First-principles data

1. adsorbed BH3 on Rh(111) bearing 1.3 preadsorbed 1,1,1,5,5,5-hexafluoroacetylacetonate (hfac) groups per nm², 1.57 nm² cell, hfac: hexafluoroacetylacetonate: rev-vdW-DF2 (remark: this method missed its lab check on clean surfaces; the clean surface's cell may differ in width) E_ads − E_ads(clean surface), positive if weaker -0.03 eV
2. SiH3N(CH3)2* on PF3-precovered Si-terminated t-MoSi2(112) (4.0 PF3 per nm²), simulation cell of 1.24 nm² in the surface plane: RPBE//rev-vdW-DF2 (remark: the same calculation in rev-vdW-DF2 missed its lab check on clean surfaces; the surface itself rearranges; the layer rearranges into a lower form than its reference; an adsorbed state may be short-lived; the layer has a lower arrangement that the search missed; the search may have missed a lower arrangement of the layer; it binds differently on the clean surface) E_ads − E_ads(clean surface), positive if weaker 0.53 eV
3. C2H5 adsorbed on the Ir(111) surface with 1.9 preadsorbed EtCp ligands per nm², simulation cell of 1.61 nm² in the surface plane: r2SCAN+rVV10//rev-vdW-DF2 (remark: the same calculation in rev-vdW-DF2 missed its lab check on clean surfaces; the clean surface's cell may differ in width) E_ads − E_ads(clean surface), positive if weaker 0.07 eV
4. CH2OH adsorbed on Ru(10-15) precovered with 1.2 dmpd per nm², 1.69 nm² cell, dmpd: 2,4-dimethylpentadienyl: RPBE//rev-vdW-DF2 (remark: the same calculation in rev-vdW-DF2 missed its lab check on clean surfaces; the clean surface's cell may differ in width) E_ads − E_ads(clean surface), positive if weaker 0.13 eV
5. N(CH3)2 on C-precovered Mo(321) (7.2 C/nm²), simulation cell of 1.67 nm² in the surface plane: optB88-vdW//rev-vdW-DF2 (remark: the same calculation in rev-vdW-DF2 missed its lab check on clean surfaces; the surface itself rearranges; the clean surface's cell may differ in width) E_ads − E_ads(clean surface), positive if weaker -0.44 eV
6. atomic Cl adsorbed on Co/Si-terminated CoSi(100) precovered with 3.2 Me-amd per nm², 1.56 nm² cell, Me-amd: N,N'-dimethylacetamidinate: rev-vdW-DF2 (remark: this method missed its lab check on clean surfaces; the layer rearranges into a lower form than its reference; the clean surface's cell may differ in width) E_ads − E_ads(clean surface), positive if weaker -0.18 eV
7. Cu(P(CH3)3) adsorbed on Al-terminated θ-CuAl2(001) precovered with 10.9 Al per nm², simulation cell of 1.83 nm² in the surface plane: RPBE//rev-vdW-DF2 (remark: the same calculation in rev-vdW-DF2 missed its lab check on clean surfaces; the clean surface's cell may differ in width) E_ads − E_ads(clean surface), positive if weaker -0.33 eV
8. Ti(CH3)Cl3 adsorbed on Al-terminated γ-TiAl(110) precovered with 17.5 Al per nm², 1.37 nm² cell: r2SCAN+rVV10//rev-vdW-DF2 (remark: the same calculation in rev-vdW-DF2 missed its lab check on clean surfaces; the slab's lower magnetic state isn't used; it binds differently on the clean surface) E_ads − E_ads(clean surface), positive if weaker 2.11 eV
9. SiHCl2 adsorbed on the Br-precovered (6.4 nm⁻²), Si-terminated (112) surface of tetragonal WSi2, simulation cell of 1.24 nm² in the surface plane: r2SCAN+rVV10//rev-vdW-DF2 (remark: the same calculation in rev-vdW-DF2 missed its lab check on clean surfaces; the surface itself rearranges; the layer rearranges into a higher form than its reference, and a lower one may exist; an adsorbed state may be short-lived; the layer has a lower arrangement that the search missed) E_ads − E_ads(clean surface), positive if weaker 1.17 eV
10. Al(N(CH3)2)3 adsorbed on Al-terminated RuAl(100) precovered with 1.9 dmbd per nm², 1.61 nm² cell, dmbd: 2,3-dimethylbutadiene: optB88-vdW//rev-vdW-DF2 (remark: the same calculation in rev-vdW-DF2 missed its lab check on clean surfaces; it binds differently on the clean surface) E_ads − E_ads(clean surface), positive if weaker 2.10 eV
11. AlH3(N(CH3)3) adsorbed on Al-terminated Al3Ti(110) precovered with 3.6 N(CH3)2 per nm², simulation cell of 1.4 nm² in the surface plane: RPBE//rev-vdW-DF2 (remark: the same calculation in rev-vdW-DF2 missed its lab check on clean surfaces; an adsorbed state may be short-lived; it may split as it lands; it binds differently on the clean surface) E_ads − E_ads(clean surface), positive if weaker 0.80 eV
12. SiH3SiHSiH3 adsorbed on Si-terminated IrSi(011) (axes b < a < c) precovered with 8.9 Cl per nm², 1.57 nm² cell: RPBE//rev-vdW-DF2 (remark: the same calculation in rev-vdW-DF2 missed its lab check on clean surfaces; the layer rearranges into a higher form than its reference, and a lower one may exist; an adsorbate has partly split; an adsorbed state may be short-lived) E_ads − E_ads(clean surface), positive if weaker 2.64 eV
13. adsorbed SiHI2 on the Si-terminated (111) surface of C54-phase TiSi2 at a CH3 precoverage of 10.3 nm⁻², simulation cell of 1.36 nm² in the surface plane: RPBE//rev-vdW-DF2 (remark: the same calculation in rev-vdW-DF2 missed its lab check on clean surfaces; the surface itself rearranges; includes a transfer of charge that depends on the cell, and is probably overstated; the layer has a lower arrangement that the search missed; may include a further rebuilding of the surface; it binds differently on the clean surface) E_ads − E_ads(clean surface), positive if weaker 1.56 eV
14. SiH3N(CH3)2 on N(CH3)2-covered, Si-terminated NbSi2(10-12) (N(CH3)2 coverage 3.9 nm⁻²), simulation cell of 1.53 nm² in the surface plane: r2SCAN+rVV10//rev-vdW-DF2 (remark: the same calculation in rev-vdW-DF2 missed its lab check on clean surfaces; an adsorbed state may be short-lived; it may split as it lands; it binds differently on the clean surface) E_ads − E_ads(clean surface), positive if weaker 1.42 eV
15. NiCp adsorbed on Si-terminated NiSi2(111) precovered with 15.6 Ni per nm², 1.15 nm² cell: r2SCAN+rVV10//rev-vdW-DF2 (remark: the same calculation in rev-vdW-DF2 missed its lab check on clean surfaces; it binds differently on the clean surface) E_ads − E_ads(clean surface), positive if weaker 0.01 eV
16. SiH2I2 adsorbed on Si-terminated CoSi2(111) precovered with 2.7 Me-amd per nm², 1.49 nm² cell, Me-amd: N,N'-dimethylacetamidinate: rev-vdW-DF2 (remark: this method missed its lab check on clean surfaces; the layer has a lower arrangement that the search missed; the clean surface's cell may differ in width) E_ads − E_ads(clean surface), positive if weaker -0.18 eV
17. CH4 adsorbed on an aluminum-terminated Al3Ta(110) slab precovered with 17.9 tantalum atoms per nm², simulation cell of 1.4 nm² in the surface plane: rev-vdW-DF2 (remark: this method missed its lab check on clean surfaces; it binds differently on the clean surface) E_ads − E_ads(clean surface), positive if weaker -0.16 eV
18. Si2H6 adsorbed on Si-terminated Mo3Si(110) precovered with 3.7 PF3 per nm², 1.35 nm² cell: rev-vdW-DF2 (remark: this method missed its lab check on clean surfaces; the layer rearranges into a higher form than its reference, and a lower one may exist; an adsorbate has partly split) E_ads − E_ads(clean surface), positive if weaker 0.79 eV
19. atomic I adsorbed on Ni/Si-terminated NiSi(111) precovered with 1.9 dmap per nm², 1.54 nm² cell, dmap: 1-dimethylamino-2-propoxide: optB88-vdW//rev-vdW-DF2 (remark: the same calculation in rev-vdW-DF2 missed its lab check on clean surfaces; the layer has a lower arrangement that the search missed; the clean surface's cell may differ in width) E_ads − E_ads(clean surface), positive if weaker -0.21 eV
20. adsorbed SiH2Cl2 on the mixed Ru/Si-terminated (110) surface of CsCl-type RuSi with a precoverage of 12.3 O atoms per nm², simulation cell of 0.97 nm² in the surface plane: optB88-vdW//rev-vdW-DF2 (remark: the same calculation in rev-vdW-DF2 missed its lab check on clean surfaces; the surface itself rearranges; it may split as it lands; an adsorbed state may be short-lived; the layer has a lower arrangement that the search missed; the search may have missed a lower arrangement of the layer; may include a further rebuilding of the surface; it binds differently on the clean surface) E_ads − E_ads(clean surface), positive if weaker 0.96 eV
21. SiHI2 at Ni-terminated Ni2Si(100) (δ phase, b < a < c axis convention) precovered by 5.7 CO per nm², simulation cell of 1.05 nm² in the surface plane: rev-vdW-DF2 (remark: this method missed its lab check on clean surfaces; the layer rearranges into a higher form than its reference, and a lower one may exist; an adsorbed state may be short-lived) E_ads − E_ads(clean surface), positive if weaker 0.86 eV
22. TaBr5 on N(CH3)2-covered, Si-terminated TaSi2(10-12) (N(CH3)2 coverage 3.9 nm⁻²), simulation cell of 1.53 nm² in the surface plane: optB88-vdW//rev-vdW-DF2 (remark: the same calculation in rev-vdW-DF2 missed its lab check on clean surfaces; it may split as it lands; an adsorbed state may be short-lived; it binds differently on the clean surface) E_ads − E_ads(clean surface), positive if weaker 1.05 eV
23. Al(CH3)2 on Al/Co-terminated CoAl(110) with 6.6 preadsorbed Cl atoms/nm², simulation cell of 0.91 nm² in the surface plane: RPBE//rev-vdW-DF2 (remark: the same calculation in rev-vdW-DF2 missed its lab check on clean surfaces; an adsorbed state may be short-lived; it binds differently on the clean surface) E_ads − E_ads(clean surface), positive if weaker 0.03 eV
24. AlH(CH3)2/IrAl(110) adsorption system (Al/Ir-terminated, 3.9 Al/nm² preadsorbed), simulation cell of 1.02 nm² in the surface plane: r2SCAN+rVV10//rev-vdW-DF2 (remark: the same calculation in rev-vdW-DF2 missed its lab check on clean surfaces; it may split as it lands; a bond is so stretched that an adsorbate may be little more than its pieces; the clean surface was searched harder than the layer) E_ads − E_ads(clean surface), positive if weaker 1.18 eV